Simulation summary

## (10-10)-oriented CaCu5-type SrCu5 surface
r2SCAN meta-GGA results
surface energy σ: 1.08 J m⁻²

## (010)-oriented triclinic erbium selenite surface (P-1, triclinic)
r2SCAN meta-GGA results
surface energy σ: 0.44 J m⁻²